Calculations on La6Mn6Si17 (I-43m) with PBE yield a net magnetic moment of 0.6 μB/atom.